{"formula": "clean wurtzite ZnO(101̄0) slab", "case": "ordered monolayer of the sulfonic acid C18H38O3S (R-SO3H → RSO3* + H*, R = octadecyl, H* on a surface anion), packing density 3.98 molecules/nm², 2 per supercell", "xc": "r2SCAN+rVV10 on rev-vdW-DF2 geometries", "remark": "not checked against measurements", "energy of reaction per attached molecule starting from the unfunctionalised substrate and the gas (negative if downhill) [eV]": -4.23}
{"formula": "reaction AlH(CH3)2* → AlH(CH3)* + CH3* on Al-terminated RuAl(100) precovered with 3.1 (Cp) per nm²", "case": "surface cell area 1.61 nm²", "xc": "r2SCAN+rVV10//rev-vdW-DF2", "remark": "this method puts whole depositions too far uphill; an adsorbed state may be short-lived", "ΔrE for separately adsorbed species [eV]": -0.20}
{"formula": "m-hafnium(IV) oxide", "case": "titanium–zirconium defect pair (TiHf–ZrHf), charge -2, spin 1, about C1 symmetry, nucleus: Zr with 7 O at 1.96 to 2.31 Å, part of the defect, 3.91 Å from the atom with the most spin", "xc": "r2SCAN on HSE06 geometries", "spin density integrated over the atom's Voronoi cell [electrons]": 0.034}
{"formula": "heteroepitaxial Si₀.₅Ge₀.₅ on Si(001) constrained to the substrate's in-plane lattice constant", "case": "Ge atom (bonded to 1 Si at 2.40 Å and 2 Ge at 2.44 to 2.58 Å; 2.1 Å from the defect's centre; 6.4 Å into the Si0.5Ge0.5 from the interface) at a Si vacancy (charge 0; 4.9 Å into the Si0.5Ge0.5 from the interface) in a stack", "xc": "HSE", "remark": "one small model of the interface", "germanium partial atomic charge (IAO scheme, ground state) [e]": -0.05}
{"formula": "aqueous [Fe(C6H5O7)(OH)(H2O)2]²⁻", "case": "octahedral, quintet, ligand bound by 1 alcohol OH and 2 carboxyl O, protonated at coordinated alcohol O; ligand, in any protonation state: citrate", "xc": "ωB97M-V/SMD//B3LYP-D4 with no outer waters", "smallest Fe–O_carboxyl WBI": 0.16, "maximum Fe–O(carboxyl) Wiberg bond index (WBI)": 0.17, "Wiberg bond order from Fe to the ligand's alcohol OH": 0.14, "Fe–OH Wiberg bond index": 0.35, "smallest Wiberg bond order among the Fe–OH2 bonds": 0.10, "largest Wiberg index between iron and any aqua ligand": 0.13}
{"formula": "aqueous cleavage of the Si-O bond of Si(OSiH3)2(CH3)-OSiH3 (a cluster model of a low-k organosilicate) by water (helped by F⁻)", "case": "associative pathway, 3 additional explicit waters, etchant concentration 1 mol/L", "xc": "ωB97M-V/SMD//B3LYP-D4", "remark": "this method missed its lab check", "ΔG(INT1, adduct) at 25 °C relative to separated reactants [kJ mol⁻¹]": 62.6, "ΔG‡ of TS2 (2 H transfers) measured from the separated reactants at 25 °C [kJ mol⁻¹]": 93.2, "ΔG of the second intermediate vs. separated reactants (adduct, 25 °C) [kJ mol⁻¹]": 77.8, "ΔG‡ for Si-O cleavage with H transfer via TS3 measured from the separated reactants at 25 °C [kJ mol⁻¹]": 79.7}
{"formula": "an adlayer of Me-amd on Al-terminated NiAl(100)", "case": "1.49 nm² cell, Me-amd: N,N'-dimethylacetamidinate", "xc": "rev-vdW-DF2", "remark": "a forced packing, past saturation", "work function at a coverage of 4.7 per nm² [eV]": 1.87, "mean net charge per adsorbate from Bader analysis, coverage 4.7 per nm² [e]": -1.00}
{"formula": "zinc-blende ZnSe", "case": "arsenic substituting for selenium (AsSe), total magnetic moment 1 μB for q = 0 and 0 μB for q = -1", "xc": "DD-r2SCAN", "E(−/0) - E_VBM [eV]": 0.71, "E_CBM - E(−/0) [eV]": 2.09, "measured": "ZnSe (F-43m): defect level above the valence band 110 meV (for As, acceptor, approximate value), defect level above the valence band 0.7 eV (for As, acceptor, on Se site)"}
{"formula": "platinum dialuminide", "sg": "Fm3̄m", "case": "antimony substituting for aluminum (SbAl)", "xc": "PBEsol on r2SCAN geometries", "remark": "not checked against measurements", "solution energy of Sb relative to bulk Sb and bulk Al [eV]": 0.88}
{"formula": "thermal ALD of Ru on Ru(10-11) from Ru(C6H6)(chd), then NH3", "case": "doses: 10 Pa for 2 s then 100 Pa for 10 s, with 5 s purges, chd: 1,3-cyclohexadiene", "xc": "a mean-field microkinetic model on rev-vdW-DF2 (worse than guessing on published processes)", "remark": "this model missed its lab check; the model has no sink for the precursor's carbon, so any that stays limits growth; rests on which adsorbates are assumed to crowd each other; the precursor may go on decomposing, so the real window may end far lower; the film may be impure", "minimum temperature of the ALD window, scanned from 50 to 400 °C [°C]": 400}
{"formula": "rock salt GaN with P on 2.08% of the anion sites", "case": "σ = 0, Ga₄₈PN₄₇ supercell", "xc": "r2SCAN+rVV10", "remark": "this method missed its lab check", "energy referenced to the wurtzite polymorph [meV per formula unit]": 913.9}
{"formula": "the aqueous cleavage of the Si-N bond of Si(NHSiH3)(OH)2-NHSiH3 (a cluster model of silicon nitride) by water (helped by NH3)", "case": "3 further explicit waters, etchant at 1 mol/L, associative path", "xc": "PBE0-D3(BJ)/SMD//B3LYP-D4", "remark": "this method missed its lab check; in ωB97M-V/SMD it lies below a neighboring minimum, so is no barrier from that side", "free energy of the third transition state (Si-N bond breaking) with respect to the isolated reactants at 25 °C [kJ mol⁻¹]": 37.8}
{"formula": "amorphous oxide of In and Ga in the atomic ratio 1:2", "case": "O atom (bonded to 1 In and 2 Ga; 2.22 Å from the defect) at an O vacancy holding one H (charge -1; as H on metal; the missing O was bonded to 2 In and 2 Ga; nearest metals In at 1.8 Å, Ga at 2.0 Å, In at 2.1 Å, Ga at 2.5 Å and Ga at 3.7 Å)", "xc": "HSE06 on r2SCAN geometries", "remark": "such values missed their lab check; a learned potential made the glass; metals trap two of the electrons, and in HSE06 such forms are almost never as stable as charge +1", "¹⁷O quadrupole coupling constant (C_Q) [MHz]": 5.45}
{"formula": "Si-N bond scission by aqueous HCl in Si(NH₂)₃-N(SiH₃)₂ (a model cluster for Si3N4)", "case": "explicit solvation by 3 extra waters, 1 molar etchant in preassociated form, direct channel, not via an adduct", "xc": "PBE0-D3(BJ)/SMD//B3LYP-D4", "remark": "this method missed its lab check; another of the molecules may react from a side branch more easily; ωB97M-V's Si-N barriers are far below those from measured etch rates", "Gibbs energy of activation at 25 °C taken as the largest increase from the reactants or any preceding minimum [kJ mol⁻¹]": 91.3, "lg(k/s⁻¹) per bond from Eyring theory at 25 °C and c(preassociated etchant) = 1 mol/L": -3.2}
{"formula": "wurtzite gallium mononitride", "sg": "P6₃mc", "case": "boron–calcium defect pair (BGa–CaGa), charge 0, spin 1/2, about Cs symmetry, nucleus: Ca with 4 N at 2.22 to 2.29 Å, part of the defect, 3.14 Å from the atom with the most spin", "xc": "DD-PBE0 on HSE06 geometries", "remark": "the isotropic part lacks core polarization", "⁴³Ca Fermi contact coupling [MHz]": 0.06, "anisotropic ⁴³Ca hyperfine constant b (A∥ = a + 2b) [MHz]": -0.21}
{"formula": "oxygen vacancy near the a-HfO₂/a-SiO₂ interface (model 2)", "case": "1.2 Å into the amorphous SiO2 from interface 1, total charge 0, reaction: Si-Si + HF → Si-F + H-Si", "xc": "HISS", "remark": "one path at one site in one model; an end point may not be fully relaxed; may include a change elsewhere in the stack; the reactants have a lower arrangement; the products have a lower arrangement; not checked against measurements", "reaction energy ΔEr (EFS − EIS) [eV]": -0.42}
{"formula": "gas-phase ion-pair formation e⁻ + Mo(CO)₅(thf) → Mo(CO)₅⁻ + THF⁺ + e⁻", "case": "thf: tetrahydrofuran", "xc": "ωB97M-V//ωB97X-D3(BJ)", "remark": "not checked against measurements", "0 K thermochemical limit for the reaction [eV]": 8.52}
{"formula": "a shorted capacitor of polar (Pca21) Hf0.5Zr0.5O2 (111) between Ru(0001) electrodes", "case": "6 cation planes thick, ordered alloy, hcp Ru strained to fit the film, abrupt single-domain model, polarization counted from cubic fluorite, with Sc in place of all the outermost cations and 1/2 O removed for each outermost cation at its top interface, polarized away from the top interface, at the interface that the polarization points toward", "xc": "r2SCAN+rVV10", "remark": "not checked against measurements", "number of contacts per unit area between film Hf and electrode Ru atoms [per nm²]": 13.3, "min. contact length (film Hf to electrode Ru) [Å]": 3.01, "interatomic distance averaged over Hf(film)···Ru(electrode) contacts [Å]": 3.31}
{"formula": "α-aluminum(III) oxide", "sg": "R3̄c", "case": "magnesium–zirconium defect pair (MgAl–ZrAl), charge +1, spin 1/2, about C1 symmetry, nucleus: Al with 6 O at 1.85 to 1.96 Å, 1.94 Å from the atom with the most spin", "xc": "r2SCAN on HSE06 geometries", "quadrupole coupling constant CQ(²⁷Al) [MHz]": 3.48, "spin density integrated over the atom's Voronoi cell [electrons]": -0.004}
{"formula": "Cu", "sg": "Fm-3m", "case": "kink in the A step (close-packed, with a square microfacet) on the (111) surface, unreconstructed, from the vicinal (659) surface with kinks 8.8 Å apart and terraces 8.3 Å wide", "xc": "GGA-PBEsol", "remark": "the same calculation in r2SCAN+rVV10 missed its lab check", "inverse linear density of thermal kinks estimated at 25 °C with no kink–kink interaction [nm]": 36}
{"formula": "amorphous oxide of In and Ga in the atomic ratio 3:1", "case": "O atom (bonded to 4 In; 3.96 Å from the defect) at interstitial H (charge -1; as a hydroxyl; nearest metals In at 2.5 Å, In at 2.5 Å, In at 2.6 Å, In at 2.8 Å and In at 3.2 Å)", "xc": "LAK on r2SCAN geometries", "remark": "such values missed their lab check; a learned potential made the glass; metals trap two of the electrons, and in HSE06 such forms are almost never as stable as charge +1; includes a lasting rearrangement of the glass", "¹⁷O quadrupole coupling constant (C_Q) [MHz]": -2.00}
{"formula": "GeO₂ (amorphous)", "case": "reaction Ge-O + HBr → Ge-Br + H-O of one molecule with one Ge-O bond, for cleavage of one 1.75 Å bond selected for a low transition-state energy, where the attacked Ge has 4 O neighbors and the departing O has 2 Ge neighbors, with an Ge–O–Ge angle of 127°", "xc": "rev-vdW-DF2 on r2SCAN+rVV10 geometries", "remark": "the same calculation in r2SCAN+rVV10 missed its lab check on reaction energies; a learned potential made the glass", "energy change on reaction, starting from the free gas and the gas-free glass (negative when favoured) [eV]": -0.89}
{"formula": "an O vacancy near the interface of orthorhombic Hf0.5Zr0.5O2(100) on amorphous Al2O3", "case": "2.3 Å into the amorphous Al2O3 from interface 1, total charge +1, reaction: H in the O vacancy → the vacancy + H on a nearby anion", "xc": "HISS", "remark": "one path at one site in one model; not checked against measurements", "ETS − EIS [eV]": 3.67}
{"formula": "bare cubic TaN(100), distorted", "case": "surface N atom (bonded to 5 Ta, and to Si of the adsorbate; 0.6 Å below the adsorbate-free surface's top heavy atom) beside intact adsorbed Si2H6, coverage 0.65 per nm²", "xc": "r2SCAN+rVV10", "remark": "the thin slab distorts; the surface is metastable, as it has a lower form; at best metastable, as a reacted form is lower", "N-Ta bond length (min) [Å]": 2.24, "longest N-Ta bond distance [Å]": 2.45, "d(N–Si_ads) [Å]": 1.75}